## Na-doped ZnTe (10^17 cm⁻³) grown at 1000 °C with an anion share of 0.95
r2SCAN results
remark: in holes, at the solubility limit
log10 of the doping limit per cm³: 19.46